When Ge diffusion in bulk fcc Cu is calculated with PBEsol (remark: the same calculation in r2SCAN missed its lab check), the migration energy of the Ge–vacancy pair on Cu sites is 0.82 eV.